Calculated properties

Zn3BeO4 (space group Pmn21, #31), Cl on the O site, site 4b at 0.22 0.68 0.6; r2SCAN with HSE06 band edges (remark: further charges may be stable); (+/0) level relative to the valence band maximum 3.43 eV